First-principles data

copper aluminum selenide (CuAlSe2) (P4_2/m, no. 84), substitutional Zn impurity at the Cu site (Zn_Cu), sublattice concentration 1/8 / LC-ωPBE (remark: doubtful: the cell's symmetry or starting geometry may have kept it from a lower structure) / calculated widest gap near the Fermi level 5.552 eV / calculated gap between filled and empty levels 5.552 eV; vs lab value: undoped CuAlSe2 (chalcopyrite, I-42d): band gap 2.67 eV (298 K)
PbBa2B6O12 (R-3, no. 148), neutral Pb-on-Ba antisite defect (Pb_Ba), 42-atom supercell / HSE06 / mean outward shift of the defect site's first shell of neighbours -0.051 Å / largest shift of a host atom 0.164 Å
Zr3GeO8 (I-42m, no. 121), substitutional Re impurity at the Ge site (Re_Ge), sublattice concentration 1/4 / PBEsol (remark: doubtful: differences from other cells or methods may come from unequal k-meshes, smearings or other settings) / largest spin moment on one atom 0.501 μB
Ru9Ir (P-6m2), Au substituting for Ru (site 3 of 5), 11.1% Au / r2SCAN (remark: doubtful: the average over energy may be far from the value at the Fermi level itself, and can even change the other way) / density of states within about 0.4 eV of the Fermi level 0.820 states/eV per atom
ScYSi (I4/mmm, no. 139), (1 0 0) face, 8.3-Å-thick slab / LDA (VWN) (remark: doubtful: it includes the strain energy of another functional's geometry) / surface energy 1.5 J/m2
Al5As3Sb2 (Cm, no. 8), (0 1 0) face, 8.3-Å-thick slab / MS2 (remark: doubtful: it includes the strain energy of another functional's geometry) / surface energy 0.8 J/m2
Ti11Sb5 (C2), neutral B interstitial, 32-atom cell, Sb-rich / PBEsol / formation energy 1.4 eV
wurtzite-stannite HgCu2SiS4, substitutional Au impurity at the Hg site (Au_Hg), sublattice concentration 1/4 / PBEsol / substitution energy 0.7 eV
K2GeCl6 (I4/m, no. 87) / r2SCAN / lattice constant a 6.877 Å / lattice constant c 9.867 Å
caesium nickel bromide (CsNiBr3) (P6_3/mmc, no. 194), (11-20) face, 14.8-Å-thick slab / HSE06 / surface energy 0.1 J/m2
TiErGe, (001) thin film, ≈8 Å thick, Er → Gd substitution at the outermost Er sites / LDA (VWN) / net magnetic moment 2.3 μB/atom
TiNbV (P4/nmm) / PET-OMat-S (machine-learned potential) / volume 16 Å³/atom